Formula  Space group  System  Theory  Remark  Result
AuCu$_{3}$Sn$_{4}$ intermetallic  P2/m, monoclinic  (001)-plane biaxial strain: +0.8%  SevenNet-0 (machine-learned potential)  -  strain energy 0.664 meV atom⁻¹; average in-plane normal stress (+ tensile, − compressive) 0.625 GPa
HfZrB$_{2}$ (hafnium zirconium boride)  P4/mmm, tetragonal  -  SevenNet-0 (machine-learned potential)  -  C$_{44}$ 49.43 GPa; Poisson's ratio (Hill) 0.284; longitudinal sound velocity v$_{l}$ (polycrystalline) 5.615 km s⁻¹; polycrystalline transverse sound velocity 3.083 km s⁻¹; Debye temperature (elastic) 419.8 K
Fe$_{5}$Co$_{8}$C$_{4}$ (iron cobalt carbide)  Cmmm, orthorhombic  -  PBE  -  lattice constant a 7.797 Å; unit-cell edge length b 16.23 Å; lattice parameter c 2.612 Å
Br8 Sb1 V1  P2, monoclinic  (010)-plane biaxial strain: -3%  LDA  -  mean atomic volume 27.5 Å3/atom
Ge3 O8 Si1  R$\bar{3}$, rhombohedral  (10$\bar{1}$0)-plane biaxial strain: -3%  PBEsol  -  mean atomic volume 8.0 Å3/atom
Ca$_{2}$FeTaO$_{6}$ (calcium iron tantalum oxide)  P4/mmm, tetragonal  -  LAK  doubtful  magnetization M 0.49 μB/atom
B2 MgLi  -  -  PBEsol  -  calculated density 1.307 g/cm3; ⟨d$_{NN}$⟩ 2.955 Å; lattice constant a 3.412 Å; average distance from the Li site to its 8 nearest neighbors 2.955 Å
B2 ScRu  -  -  LDA  without LO-TO splitting  highest optical phonon frequency at Γ 226 cm-1
ScAlN$_{2}$ (scandium aluminum nitride)  P3m1, trigonal  in the unit cell of GaAlN$_{2}$  LDA  -  calculated bandgap energy 2.89 eV
SnSi$_{3}$ (tin silicide)  R3m, rhombohedral  ε_[0001] = +1.5%, uniaxial  GFN1-xTB (tight binding)  -  strain energy 1.991 meV atom⁻¹; axial stress under uniaxial loading (tensile positive) 1.707 GPa
PdCu$_{5}$ intermetallic  C2/m, monoclinic  (010)-plane biaxial strain: -0.8%  MEAM (force field)  -  mean atomic volume 12.0 Å3/atom
Gd$_{2}$Au$_{2}$GaP (gadolinium gold gallium phosphide)  P$\bar{6}$m2, hexagonal  -  r2SCAN  -  Fermi-level density of states 0.520 states/eV per atom; electron spin polarization in an energy window around E$_{F}$ 54.56 %; largest atomic spin magnetic moment 7.124 μ_B
In2GaSb3N6  Cm  -  PBEsol  doubtful  harmonic average of the effective mass of holes over crystal directions 0.883 m_0
HfZrN$_{2}$ (hafnium zirconium nitride)  P4/mmm, tetragonal  (001)-plane biaxial strain: -0.8%  r2SCAN  without LO-TO splitting  highest optical phonon frequency at Γ 535 cm-1
CuAlTi$_{2}$O$_{6}$ (copper aluminum titanium oxide)  R3, rhombohedral  (0001)-plane biaxial strain: -2.25%  r²SCAN+D3(BJ)-ATM  doubtful  mean electronic dielectric constant ε$_{∞}$ 8.731; direction-averaged n(0) 2.955
wurtzite boron phosphide  P6$_{3}$mc, hexagonal  -  MS2  -  C$_{33}$ 486.8 GPa; C$_{44}$ 146.4 GPa